Computed values

* COTe [No. 160], +1% uniaxial strain along [11-20]: TASK (remark: doubtful) hole mass (harmonic mean over directions) 2.128 m_e
* NaLi₅S₆ [No. 155]: MVS hole mass (harmonic mean over directions) 0.755 m_e